Compound & System & Method & Remark & Result \\
\hline
m-hafnia & Os-for-Hf substitution (OsHf), charge +3, spin 1/2, about C1 symmetry, nucleus: Hf with 7 O at 2.03 to 2.27 Å, 3.46 Å from the atom with the most spin & PBEsol on HSE06 geometries & - & site spin magnetisation (Voronoi-cell integration) 0.006 electrons \\
HfS₂ (P-3m1) with 5.56% of the S sites occupied by Cl (1.7×10²¹ cm⁻³) & bulk layered crystal, periodic array of neutral dopants, at the undoped r2SCAN+rVV10 lattice, no spin-orbit coupling & HSE06 on r²SCAN+rVV10 geometries & this method missed its lab check & calculated ΔEg (undoped host, same electron density, jellium background) -0.016 eV; optical effective mass of the undoped host with the same number of electrons added in a jellium background 0.666 m_0; bare free-carrier plasmon energy of the impurity-free host with the same number of added electrons in jellium 1.85 eV \\